Calculated properties

Compound & Symmetry & Functional & Result & measured \\
\hline
silver iodide & F$\bar{4}$3m & DD-r2SCANH with spin-orbit coupling & computed electronic band gap 2.9 eV & band gap 2.8 eV (zincblende) \\
Ga$_{2}$CuZr & P4/mmm & r2SCAN meta-GGA & r2SCAN electron-phonon resistivity at room temperature in the lowest-resistivity direction 14.27 μΩ·cm; maximum-to-minimum directional resistivity ratio from the r²SCAN functional 1.37; ρ$_{ph}$(77 K) from Ziman's formula with r2SCAN 3.06 μΩ·cm; r2SCAN phonon-limited TCR at room temperature 0.355 % per K; Drude relaxation time at room temperature (r2SCAN) 10.8 fs; ħω_p (r²SCAN) 5.10 eV & - \\